First-principles data

Compound  Space group  System  Functional  Strain normal to the (0001) plane [%]
rhombohedral AlInCdO4  R3m  -0.75% biaxial strain in the (0001) plane  PBEsol  0.653
trigonal ordered WS1.5Se0.5  P-3m1  +1.2% biaxial strain in the (0001) plane  PBE+D3(BJ)  -0.400